formula  theory  electron effective mass [m₀]
wurtzite magnesium telluride  r2SCAN+rVV10  0.20